First-principles data

r2SCAN+U gives Ca<sub>2</sub>NbO<sub>6</sub>W (space group P2<sub>1</sub>/c) a net spin moment of 0.00 μB per atom.

r2SCAN+U gives CoFeRhO4 (space group P4122) an effective density of states at the valence band edge at room temperature of 6.6e+19 cm⁻³, a VB1–VB2 splitting in the spin channel of the VBM of 0.04 eV and a ΔE to VB top of opposite spin of 0.30 eV.